Calculated properties

Within PBE, PtCdPb (Imma) is found to have a density of states within about 0.2 eV of the Fermi level of 0.376 states/eV per atom. PdNiIn3 (P3m1) (+1.5% uniaxial strain along [11-20], other dimensions held) was studied in PBEsol, where its density of states within about 0.2 eV of the Fermi level equals 0.315 states/eV per atom, its energy relative to the unstrained cell equals 1.978 meV/atom and its uniaxial stress, positive in tension equals 2.289 GPa. KAlRu2O6 (Imm2) (+1% biaxial strain in the (001) plane) was studied in PBEsol (remark: doubtful: the average over energy may be far from the value at the Fermi level itself, and can even change the other way), where its density of states within about 0.2 eV of the Fermi level equals 0.657 states/eV per atom. LaAu2Si2 (I4/mmm) was studied in MS2, where its density of states within about 0.2 eV of the Fermi level equals 0.265 states/eV per atom.